Calculated properties

At the r2SCAN+rVV10 level, BiIn2Te4 (P4/nnc) shows a zz component of the Bi electric-field-gradient tensor in its principal axis system of -58.1 ×10²¹ V/m², a Bi-site field-gradient asymmetry parameter of 0.00, a magnitude of the Bi quadrupole coupling constant of 593 MHz, a frequency of the uppermost Bi NQR line of 98.8 MHz, a zz component of the Te electric-field-gradient tensor in its principal axis system of -18.0 ×10²¹ V/m² and a Te-site field-gradient asymmetry parameter of 0.35.
At the r2SCAN+U level, langbeinite-type K2Mn2(SO4)3 shows a zz component of the S electric-field-gradient tensor in its principal axis system of -0.44 ×10²¹ V/m², a S-site field-gradient asymmetry parameter of 1, a magnitude of the S quadrupole coupling constant of 0.731 MHz and a frequency of the uppermost S NQR line of 0.422 MHz.
According to r2SCAN+rVV10, RbNa2SbS4 (I-42m) has a zz component of the Rb electric-field-gradient tensor in its principal axis system of -1.26 ×10²¹ V/m², a Rb-site field-gradient asymmetry parameter of 0.00, a magnitude of the Rb quadrupole coupling constant of 4.07 MHz, a frequency of the uppermost Rb NQR line of 2.04 MHz, a zz component of the Na electric-field-gradient tensor in its principal axis system of 1.49 ×10²¹ V/m² and a Na-site field-gradient asymmetry parameter of 0.00.
At the r2SCAN level, La4MnOSe6 (P63mc) shows a zz component of the Mn electric-field-gradient tensor in its principal axis system of 0.41 ×10²¹ V/m², a Mn-site field-gradient asymmetry parameter of 0.00, a magnitude of the Mn quadrupole coupling constant of 3.29 MHz, a frequency of the uppermost Mn NQR line of 0.987 MHz, a zz component of the O electric-field-gradient tensor in its principal axis system of 0.87 ×10²¹ V/m² and an O-site field-gradient asymmetry parameter of 0.00.
At the r2SCAN level, BaCoPuS3 (Cmcm) shows a zz component of the Ba electric-field-gradient tensor in its principal axis system of 2.54 ×10²¹ V/m², a Ba-site field-gradient asymmetry parameter of 0.38, a magnitude of the Ba quadrupole coupling constant of 14.5 MHz, a frequency of the uppermost Ba NQR line of 7.40 MHz, a zz component of the Co electric-field-gradient tensor in its principal axis system of -2.83 ×10²¹ V/m² and a Co-site field-gradient asymmetry parameter of 0.42.
At the r2SCAN level, Na3Mg2NpSe6 (C2/m) shows a zz component of the Mg electric-field-gradient tensor in its principal axis system of 0.025 ×10²¹ V/m², a Mg-site field-gradient asymmetry parameter of 0.43, a magnitude of the Mg quadrupole coupling constant of 0.121 MHz and a frequency of the uppermost Mg NQR line of 0.035 MHz.
At the r2SCAN+rVV10 level, C16H10Cl2N2O4 (P21/c) shows a zz component of the N electric-field-gradient tensor in its principal axis system of 2.00 ×10²¹ V/m², a N-site field-gradient asymmetry parameter of 0.99, a magnitude of the N quadrupole coupling constant of 0.988 MHz, a frequency of the uppermost N NQR line of 0.985 MHz, a zz component of the Cl electric-field-gradient tensor in its principal axis system of 34.2 ×10²¹ V/m² and a Cl-site field-gradient asymmetry parameter of 0.07.
At the r2SCAN level, KSr3IrO6 (R-3c) shows a zz component of the K electric-field-gradient tensor in its principal axis system of -7.31 ×10²¹ V/m², a K-site field-gradient asymmetry parameter of 0.00, a magnitude of the K quadrupole coupling constant of 10.7 MHz, a frequency of the uppermost K NQR line of 5.33 MHz, a zz component of the Sr electric-field-gradient tensor in its principal axis system of -9.55 ×10²¹ V/m² and a Sr-site field-gradient asymmetry parameter of 0.29.
At the r2SCAN+rVV10 level, K2Mg3SiAs4 (C222) shows a zz component of the K electric-field-gradient tensor in its principal axis system of 0.93 ×10²¹ V/m², a K-site field-gradient asymmetry parameter of 0.97, a magnitude of the K quadrupole coupling constant of 1.35 MHz, a frequency of the uppermost K NQR line of 0.773 MHz, a zz component of the Si electric-field-gradient tensor in its principal axis system of 0.185 ×10²¹ V/m² and a Si-site field-gradient asymmetry parameter of 0.01.
At the r2SCAN level, HfTi3Ni2 (Cmcm) shows a zz component of the Hf electric-field-gradient tensor in its principal axis system of 25.3 ×10²¹ V/m², a Hf-site field-gradient asymmetry parameter of 0.96, a magnitude of the Hf quadrupole coupling constant of 2062 MHz, a frequency of the uppermost Hf NQR line of 398 MHz, a zz component of the Ni electric-field-gradient tensor in its principal axis system of 3.10 ×10²¹ V/m² and a Ni-site field-gradient asymmetry parameter of 0.76.
According to r2SCAN, Ag2ZrF7 (C2/c) has a zz component of the Ag electric-field-gradient tensor in its principal axis system of 6.85 ×10²¹ V/m², an Ag-site field-gradient asymmetry parameter of 0.25, a zz component of the Zr electric-field-gradient tensor in its principal axis system of -6.09 ×10²¹ V/m², a Zr-site field-gradient asymmetry parameter of 0.50, a magnitude of the Zr quadrupole coupling constant of 25.9 MHz and a frequency of the uppermost Zr NQR line of 7.44 MHz.
According to r2SCAN+rVV10, C5H4ClNO3S (P21/c) has a zz component of the N electric-field-gradient tensor in its principal axis system of 2.19 ×10²¹ V/m², a N-site field-gradient asymmetry parameter of 0.10, a magnitude of the N quadrupole coupling constant of 1.08 MHz, a frequency of the uppermost N NQR line of 0.838 MHz, a zz component of the S electric-field-gradient tensor in its principal axis system of 2.65 ×10²¹ V/m² and a S-site field-gradient asymmetry parameter of 0.50.
According to r2SCAN+rVV10, C10H14Cl6S2Sb2 (P21/c) has a zz component of the Sb electric-field-gradient tensor in its principal axis system of -18.3 ×10²¹ V/m², a Sb-site field-gradient asymmetry parameter of 0.49, a magnitude of the Sb quadrupole coupling constant of 241 MHz, a frequency of the uppermost Sb NQR line of 69.3 MHz, a zz component of the S electric-field-gradient tensor in its principal axis system of -19.2 ×10²¹ V/m² and a S-site field-gradient asymmetry parameter of 0.80.
According to r2SCAN+rVV10, PuBr2Cl4 (C2/m) has a zz component of the Br electric-field-gradient tensor in its principal axis system of 104 ×10²¹ V/m², a Br-site field-gradient asymmetry parameter of 0.06, a magnitude of the Br quadrupole coupling constant of 774 MHz and a frequency of the uppermost Br NQR line of 387 MHz.
According to r2SCAN, AgPbF4 (I4/mcm) has a zz component of the Ag electric-field-gradient tensor in its principal axis system of -8.63 ×10²¹ V/m², an Ag-site field-gradient asymmetry parameter of 0.21, a zz component of the Pb electric-field-gradient tensor in its principal axis system of 4.76 ×10²¹ V/m², a Pb-site field-gradient asymmetry parameter of 0.03, a zz component of the F electric-field-gradient tensor in its principal axis system of 9.27 ×10²¹ V/m² and a F-site field-gradient asymmetry parameter of 0.40.
According to r2SCAN+rVV10, Sr2OIF (Cmme) has a zz component of the F electric-field-gradient tensor in its principal axis system of -0.70 ×10²¹ V/m² and a F-site field-gradient asymmetry parameter of 0.42.